With r2SCAN, we obtain for Ag2AuZn4 (Cmmm) a per-atom electron population of the occupied Ag(4d) states of 9.9, a mean energy of the filled silver 4d states measured from the Fermi level of -5.54 eV, a per-atom electron population of the occupied Au(5d) states of 9.8, a mean energy of the filled gold 5d states measured from the Fermi level of -5.11 eV, a per-atom electron population of the occupied Zn(3d) states of 10 and a mean energy of the filled zinc 3d states measured from the Fermi level of -7.67 eV.
With r2SCAN, we obtain for NiCuSn (P42/mmc) a σ_abs/V for a small spherical nanoparticle in water at λ = 400–700 nm of 20 μm²/μm³ and a σ_abs/V for a small spherical nanoparticle in water at λ = 700–1350 nm of 7.9 μm²/μm³.
Calculations on ZrTiSnO6 (P42nm) with r2SCAN yield a mean net atomic charge of Zr from Bader analysis of 2.72 e, a mean net atomic charge of Ti from Bader analysis of 2.40 e, a mean net atomic charge of Sn from Bader analysis of 2.61 e and a mean net atomic charge of O from Bader analysis of -1.29 e.
With r2SCAN, we obtain for Au5Zn (P4/mmm) an optical dielectric constant (real part, 633 nm) of -15 and an imaginary relative permittivity (2nk) at 633 nm of 3.1.